{"compound": "Sc6Cr2InS3 (scandium chromium indium sulfide)", "space_group": "C2/m", "method": "LDA", "remark": "not the ground state; doubtful: it includes the strain energy of another functional's geometry", "ΔHf [eV atom⁻¹]": -0.76}